crystal; symmetry; system; theory; result
ZrHfO4; Pc; +0.75% uniaxial deformation along [001]; DFT-PBEsol; "energy relative to the unstrained structure 0.305 meV per atom; applied uniaxial stress (σ > 0 for tension) 1.452 GPa"
AlYN2; P3m1; -2.4% isotropic strain within the (0001) plane; PET-OMAD-S (machine-learned potential); "energy relative to the unstrained structure 10.09 meV per atom; mean biaxial stress (tension positive) -5.093 GPa"